Calculated properties

Q: What does r2SCAN give for CaIr2B2 (space group Fddd)?
A: The quadrupole coupling size (B) is 1.33 MHz and the highest NQR line (B) is 0.760 MHz.

Task: estimate the HSE06 result for P2TeS8 (space group C2/m).
Answer: calculated band gap 1.7 eV